Simulation summary

acid hydrolysis of the In–As bond in the InAs cluster model InCl2(H2O)-AsH2 by aqueous H3O⁺ (3 extra explicit H2O, [etchant] = 1 M, hydrolysis pathway) was studied in ωB97M-V/SMD//B3LYP-D4 (remark: this method missed its lab check; the vibrations don't confirm a saddle; includes the metal's uptake of water; the metal may hold too few waters), where its electronic energy of the second transition state relative to the separated reactants (In-As breaks) equals -30.8 kJ/mol.